DFT results

Rb3Ag3As2 (R-3m) by PET-MAD-S 1.6+D3(BJ) (machine-learned potential) → elastic constant C44 11.26 GPa, highest zone-centre vibration of the computed cell 235.7 cm⁻¹, Poisson's ratio (Hill average) 0.331, longitudinal speed of sound in a polycrystal 2.734 km/s, transverse speed of sound in a polycrystal 1.374 km/s, elastic Debye temperature 149.2 K
ScPt2Zn2Ga2 (R-3m) by PET-MAD-S 1.6 (machine-learned potential) → elastic constant C44 21.17 GPa, Poisson's ratio (Hill average) 0.382, longitudinal speed of sound in a polycrystal 3.841 km/s, transverse speed of sound in a polycrystal 1.678 km/s, elastic Debye temperature 222.4 K
BeHgS2 (I-42d) by MACE-MPA-0+D3(BJ) (machine-learned potential) → elastic constant C44 47.05 GPa, Poisson's ratio (Hill average) 0.325, longitudinal speed of sound in a polycrystal 4.465 km/s, transverse speed of sound in a polycrystal 2.273 km/s, elastic Debye temperature 285.9 K
Mn3Fe2Co2 (R-3m) by MEAM (force field) → elastic constant C44 44.43 GPa, Poisson's ratio (Hill average) 0.352, longitudinal speed of sound in a polycrystal 5.463 km/s, transverse speed of sound in a polycrystal 2.608 km/s, elastic Debye temperature 383.9 K